First-principles data

When the H3O⁺-promoted hydrolysis of the Si–N bond of the Si3N4 model cluster Si(OH)3-NHSi(NH2)3 in water (microsolvated by 3 extra waters, 1 mol/L etchant, associative route) is calculated with ωB97M-V/C-PCM//B3LYP-D4 (remark: this method missed its lab check), the free energy of the pre-reaction complex with respect to the isolated reactants at 25 °C is -31.4 kJ mol⁻¹, the Gibbs energy of activation Δ‡G for TS1 measured from the isolated reactants (formation of the Si-O bond, 25 °C) is 22.2 kJ mol⁻¹, the relative free energy ΔG of the adduct IM1 at 25 °C (separated reactants taken as zero) is 5.6 kJ mol⁻¹, the free energy of the hydrogen-transfer transition state TS2 with respect to the isolated reactants at 25 °C is 17.1 kJ mol⁻¹, the second-intermediate free energy referenced to the free reactants (adduct, 25 °C) is -18.1 kJ mol⁻¹ and the Gibbs free energy change from the isolated reactants to transition state 3 (silicon–nitrogen bond scission) at 25 °C is -16.5 kJ mol⁻¹.
We ran rev-vdW-DF2//r²SCAN+rVV10 on the reaction Al* + 3 F* + 2 SiH4(g) → Al vacancy + AlH2F(g) + 2 SiH3F(g) at a top Al atom (originally bonded to 6 F) on α-AlF3(01-12) at its sixfold site (1.92 nm² cell) (remark: r2SCAN+rVV10 missed its lab check on which materials etch) and found that its energy change of the overall reaction per etched atom is 5.90 eV.
We ran rev-vdW-DF2 on BH2 adsorbed on Cl-precovered Mo(321) with 7.2 Cl atoms per nm² (simulation cell of 1.11 nm² in the surface plane) (remark: the layer rearranges into a higher form than its reference, and a lower one may exist) and found that its shortest adsorbate-to-substrate B–Mo bond distance is 2.23 Å, its shortest adsorbate-to-substrate H–Mo bond distance is 1.93 Å and its length of the longest B-H bond within the adsorbed species is 1.29 Å.
When the reaction O-H* + O-WCl4* → (O)2WCl3* + HCl (later ligand exchange; following O-H* + WCl5 → O-WCl4* + HCl; the grafted W is bonded to one O and one OH of the surface) on amorphous InGaZnO4 surface with an OH density of 6.9 nm⁻² (1.16 nm² slab cell) is calculated with r²SCAN+rVV10 (remark: this method missed its lab check on barriers; may be largely strain; one patch of a glass that a learned potential made; other bonds change too; the initial surface has a lower form; the reference surface relaxed to a lower form; the saddle covers only part of the step; the starting fragment isn't quite the equation's), the activation energy barrier (Ea) is 0.59 eV.
When a surface Cu atom (bonded to 9 Cu, and to Ru of the adsorbate; level with the adsorbate-free surface's top heavy atom; one of 2 alike) beside intact adsorbed tricarbonyl(1,3-cyclohexadiene)ruthenium on bare Cu(111) (coverage 1.14 per nm²) is calculated with PBEsol ΔSCF on r²SCAN+rVV10 geometries (remark: its lab check passed, but had no case like this; partly dissociated, with a bond stretched by over 18%; at best metastable, as a reacted form is lower), the BE(Cu 2p3/2) relative to the Fermi edge with single-line experimental calibration is 932.64 eV and the copper 2p3/2 core-electron binding energy shift (ΔCEBE) from the same level in the substrate is -0.17 eV.
When interstitial hydrogen in Mg3CdTe4 in P-43m (alloy with ordered site occupancies) is calculated with DD-RSH-CAM (remark: a lower state may be missing; spin-orbit coupling matters here, and is left out; this method missed its lab check), the transition level (+/-) above Ev is 1.76 eV and the transition level (+/-) below Ec is 1.59 eV.
We ran r²SCAN on HSE06 geometries on the complex formed by aluminum replacing gallium and calcium replacing gallium in GaN (charge +1, spin 1, about C1 symmetry, nucleus: Ga with 4 N at 1.92 to 1.96 Å, 1.96 Å from the atom with the most spin, mean of 2 alike) (remark: the isotropic part lacks core polarization; in a test radical the isotropic part was over 25% off the all-electron value) and found that its A_iso(⁶⁹Ga) is -45.7 MHz and its b(⁶⁹Ga) (axial hf term, A∥ = a + 2b) is 1.27 MHz.
We ran DFT-r2SCAN on Co solute at the coincidence interface between Ru(0001) and Ti(0001) (A = 1.01 nm² per solute, coincidence lattice of 16:13 surface meshes, azimuthal rotation 13.9°, Ti strained by 2.2% and 2.2%) (remark: this method missed its lab check; an idealized interface, with no sites tried inside the Ti; the conductor would break within itself first) and found that its solute-induced change in the work of separation per solute atom in the Rice-Wang model, solute on the Ti side after fracture (negative = embrittling) is 0.19 eV and its Δ(2γ_int), solute on the Ti fracture surface is 0.03 J/m².
When a free-standing Hf0.5Zr0.5O2 slab (parent phase: polar orthorhombic Pca21, orientation: (111), cation layers: 6) (polar axis c, Hf and Zr in alternate planes, with 1 × (OH⁻ added on the positive face and H⁺ added on the negative face), doped with 1 Ti for Hf per 45 Å² cell, dopants in the outermost cation layer at the polarization's negative face) is calculated with PBEsol on r²SCAN+rVV10 geometries (remark: not checked against measurements), the dissolution energy of rutile TiO2 with displaced host cations forming monoclinic HfO2 is 0.078 eV per Ti.
When a surface Ge atom (bonded to 3 Ge, and to Cl of the adsorbate; 0.7 Å below the adsorbate-free surface's top heavy atom) beside intact adsorbed TaCl5 on bare Ge(100), with buckled dimers (p(2×2)) (coverage 0.78 per nm²) is calculated with HSE06 ΔSCF on r²SCAN+rVV10 geometries (remark: its lab check passed, but had no case like this; a 3p hole stands in for the 3d one), the Ge 3d5/2 binding energy (referenced to the vacuum level of the adsorbate-free surface, calibrated to one measured line) is 34.27 eV and the germanium 3d5/2 core-electron binding energy shift (ΔCEBE) from the same level in the substrate is 0.45 eV.
When interstitial Li in cristobalite-like GeSe2 in I-42d (with the pure elements as reservoirs) is calculated with DFT-HSE06 (remark: a lower state may be missing; not checked against measurements), the ΔHf (EF = E_VBM + Eg/2) is -1.70 eV, the most stable charge state with the Fermi level at midgap is 1 e and the energy of formation for net charge +1 with the electron chemical potential at the VBM is -2.93 eV.
When Ge on Si's site next to interstitial Cu in alpha-quartz SiO2 in P3221 (charge 0, spin 1/2, about C1 symmetry, nucleus: O with 1 Si at 1.61 Å, 1 Cu at 1.93 Å and 1 Ge at 2.09 Å, 1.93 Å from the atom with the most spin) is calculated with DFT-HSE06 (remark: this charge is never the stable one), the isotropic ¹⁷O hyperfine constant A_iso is -179 MHz, the uniaxial hyperfine constant b of the oxygen-17 nucleus (A∥ = a + 2b) is -31.2 MHz, the quadrupolar coupling constant χ of oxygen-17 is -3.06 MHz, the nuclear quadrupole coupling asymmetry η is 0.80, the spin-up minus spin-down electron count in the atom's Voronoi cell is 0.190 electrons and the s-orbital spin population in the atom's PAW sphere is 0.020 electrons.
When Ca on Al's site next to interstitial H in wurtzite AlN in P63mc (charge +1, spin 1/2, about C1 symmetry, nucleus: Al with 4 N at 1.85 to 1.94 Å, 1.94 Å from the atom with the most spin) is calculated with DD-PBE0 on HSE06 geometries, the quadrupole coupling constant CQ(²⁷Al) is 9.42 MHz and the spin-up minus spin-down electron count in the atom's Voronoi cell is -0.001 electrons.
When Ca-Hf co-doped wurtzite AlN with 8.33% Ca and 8.33% Hf on the cation sites ((0001) film under -1% biaxial strain, one quasirandom Al40Ca4Hf4N48 supercell, lowest of the unconstrained polarization-reversal paths found, 48 f.u. reversed) is calculated with DFT (LDA) (remark: not checked against measurements), the ferroelectric switching energy barrier is 75.8 meV per formula unit.
We ran DFT-HSE06 on phosphorus replacing oxygen in rutile (TiO2) (remark: this charge state isn't settled) and found that its distance of the P atom from the lattice site, charge +7 is 1.68 Å.
We ran r²SCAN+rVV10 on the etch step (*Si)2(*SiH)SiI + I2(g) → (*Si)(*SiH)SiI2 + *SiI (I2 breaking the Si-Si back bond) on (2×1) Si(100) with one hydrogen atom chemisorbed on each atom of the surface dimers (periodic slab with a lateral area of 1.18 nm²) (remark: its k-points omit Γ, so the gap may be too wide) and found that its slab valence band maximum (VBM) including surface states, relative to vacuum, before reaction is -5.44 eV and its E_LUMO (slab, before reaction, vs. vacuum) is -3.76 eV.
When an intermediate of the gas-phase ligand exchange ScCp2Cl + Zn(C2H5)2 → Sc(C2H5)Cp2 + Zn(C2H5)Cl (S = 0, old bonds retained and new bonds formed, not on the reaction path) is calculated with ωB97X-D3(BJ), the distance between the Sc and Cl atoms whose bond is broken in the reaction is 2.50 Å, the Mayer bond order (MBO) of the Sc–Cl bond cleaved during the reaction is 0.66, the distance between the Zn and C atoms whose bond is broken in the reaction is 2.06 Å, the Mayer bond order (MBO) of the Zn–C bond cleaved during the reaction is 0.67, the Sc–C distance (bond formed in the reaction) is 2.51 Å and the Sc–C Mayer BO (bond made in the reaction) is 0.41.
When the adsorbed product of the step Ni(CO)4 → Ni(CO)3* + CO* on uncovered (111) face of iridium (coverage 0.98 × 10¹⁴ cm⁻²) is calculated with r²SCAN on r²SCAN+rVV10 geometries (remark: the product may have lower forms), the post-adsorption work function φ is 5.79 eV.
When the complex formed by chlorine replacing oxygen and nitrogen replacing oxygen in beta-Ga2O3 (charge +1, spin 1/2, on the O site with 3 Ga at a mean 1.91 Å and the O site with 3 Ga at a mean 1.87 Å, about C1 symmetry, nucleus: O with 3 Ga at 1.84 to 1.97 Å, 2.67 Å from the atom with the most spin) is calculated with DFT-HSE06, the isotropic ¹⁷O hyperfine constant A_iso is -21.9 MHz, the uniaxial hyperfine constant b of the oxygen-17 nucleus (A∥ = a + 2b) is -9.60 MHz, the quadrupolar coupling constant χ of oxygen-17 is 5.45 MHz, the nuclear quadrupole coupling asymmetry η is 0.02, the spin-up minus spin-down electron count in the atom's Voronoi cell is 0.054 electrons and the s-orbital spin population in the atom's PAW sphere is 0.003 electrons.
We ran DFT-r2SCAN on N_Si + H near the HfO2/Si(001) interface (interface 1 (HfO2 on the upper Si(001) face), 2.1 Å into the Si) (remark: one site in one model; includes a wider rearrangement of the stack; not checked against measurements) and found that its energy required to remove the H atom to a free neutral atom at fixed defect charge 0 is 3.12 eV, its energy required to remove H as a free atom with EF at the center of the Si bandgap is 3.12 eV and its Eb vs. free H atom (EF = EC of Si, positive if bound) is 2.87 eV.
We ran RPBE//rev-vdW-DF2 on the reaction Cu(CH3)* → Cu* + CH3* on Al/Cu-terminated η2-CuAl(001) (axes b < c < a) (remark: this method puts whole depositions too far uphill) and found that its surface reaction energy ΔE, each adsorbate in its own cell is 0.03 eV.
We ran DFT-r2SCAN on an O atom (bonded to 2 In and 2 Zn; 3.13 Å from the defect) at interstitial H (charge -1; as H on metal; nearest metals Zn at 1.6 Å, Zn at 1.7 Å, In at 2.8 Å, Zn at 2.8 Å and Zn at 3.3 Å) in amorphous InZnO_x (In/Zn = 1/2) (remark: such values missed their lab check; a learned potential made the glass; usually not the lowest form at this charge) and found that its ¹⁷O C_Q is 2.48 MHz and its asymmetry parameter of the nuclear quadrupole interaction is 0.76.
When an O atom (bonded to 3 In and 1 Zn; to 3 In and 2 Zn without the defect; 2.33 Å from the defect) at an O vacancy (charge +2; the missing O was bonded to 3 In and 1 Ga; nearest metals In at 2.2 Å, In at 2.3 Å, In at 2.5 Å, Ga at 2.6 Å and Ga at 3.1 Å) in amorphous In-Ga-Zn oxide (In:Ga:Zn = 2:1:3) is calculated with DFT-r2SCAN (remark: not checked against measurements; a learned potential made the glass; without the cell's charged background, about 0.2 eV higher per unit of positive charge; with the core hole its sign may differ), the ΔEB(O 1s, initial state) with respect to the pristine-film O average is -0.26 eV and the initial-state ΔBE(O 1s) vs. the same atom without the defect is 0.14 eV.
We ran r²SCAN+rVV10//rev-vdW-DF2 on HN(CH3)2* → N(CH3)2* + H* on Al/Cu-terminated θ-CuAl2(101) (remark: the same calculation in rev-vdW-DF2 missed its lab check) and found that its barrier height from the adsorbed reactant to the transition state is 1.12 eV and its saddle-point energy with respect to the gaseous reactant is -0.23 eV.
We ran binary-encounter-Bethe (BEB) theory on Hartree-Fock orbitals with an ωB97M-V threshold on gaseous SiMe(OEt) (name: ethoxo(methyl)silicon) (remark: this method missed its lab check) and found that its maximum total electron ionization cross section σ_max is 13.1 Å².
We ran PBEsol (partly with r²SCAN force constants) + T-matrix and Boltzmann transport on sulfur replacing carbon in zincblende SiC (q = +1, S = 1/2, n_def = 1 × 10²⁰ cm⁻³, no scattering by free electrons or holes) (remark: the same calculation in r2SCAN missed its lab check on dopants that give free carriers; the defect's scattering is probably a little low; leaves out scattering by the defect's spin or reorientation; may not be converged in the phonon mesh) and found that its relative decrease in lattice thermal conductivity κL at room temperature is 42 % and its excess thermal resistivity at room temperature is 1.5 m K/kW.
When near-interfacial oxygen vacancy in the Al2O3/Al0.25Ga0.75N(0001) system (3.1 Å deep in a-Al2O3 on Ga-face Al0.25Ga0.75N (0001), interface 1, 3 Al neighbours) is calculated with HISS (remark: one site in one model; a metastable level in HSE06; not converged with the cell's size; a lower structure may be missing; the same calculation in HSE06 missed its lab check), the (+2/+1) charge transition level above the VBM of Al0.25Ga0.75N is 3.84 eV.
We ran RPBE//rev-vdW-DF2 on the reaction SiH3Cl* → SiH2Cl* + H* on Ni/Si-terminated NiSi(111) precovered with 1.3 iPr-amd per nm² (1.54 nm² cell, iPr-amd: N,N'-diisopropylacetamidinate) (remark: getting through the layer probably has a higher barrier; no saddle, as the path falls straight to the products) and found that its energy of the highest point on the proposed reaction path with respect to the isolated adsorbed products is 1.70 eV and its maximum energy along the proposed reaction path, relative to the gas-phase reactant is 1.16 eV.
We ran HSE06-D3//r²SCAN+rVV10 on SiHMe3 adsorbed on Si0.5Ge0.5(100), with OH on each dimer's Si and H on its Ge, on alternate sides of the row (coverage 0.82 per nm², intact) (remark: not checked against measurements; one random arrangement of the alloy; at best metastable, as a reacted form is lower in r2SCAN+rVV10) and found that its adsorption energy E_ads (negative = exothermic) is -0.46 eV.
When the reaction CH3C(CH2)(CH3)NH2* → CH3C(CH)(CH3)NH2* + H* on Co(0001) is calculated with harmonic transition-state theory on rev-vdW-DF2 (remark: this method missed its lab check on barriers), the log10(kf/s⁻¹) at 200 °C is 10.2, the log10(kf/s⁻¹) at 300 °C is 10.7, the log10(kf/s⁻¹) at 400 °C is 11.1 and the log10 of the reverse rate coefficient in s⁻¹ per surface site at 300 °C, for unit coverages of the reacting species is 7.4.
When an In atom (bonded to 5 O; 3.65 Å from the defect) at an O vacancy with one H 3.8 Å away (charge -1; as H on metal; the missing O was bonded to 3 In and 1 Zn; the metals nearest to the vacant site are Zn at 1.8 Å, In at 1.8 Å, In at 2.2 Å, Zn at 2.9 Å and In at 3.2 Å) in amorphous In-Zn oxide (In:Zn = 2:1) is calculated with LAK on r²SCAN geometries (remark: such values missed their lab check, which had only other elements; a learned potential made the glass; it may ionize in a larger cell; metals trap two of the electrons, and in HSE06 such forms are almost never as stable as charge +1), the C_Q (e²qQ/h) of ¹¹⁵In is 201 MHz.
When the gas-phase abstraction Sc(acac)3 + H → Sc(CH3C(O)CHC(CH2)O)(acac)2 + H2 (acac: acetylacetonate) is calculated with r²SCAN-D4//ωB97X-D3(BJ) (remark: the same calculation in ωB97M-V missed its lab check on transition metals' reaction enthalpies), the enthalpy of reaction at 298 K is -57.0 kJ mol⁻¹.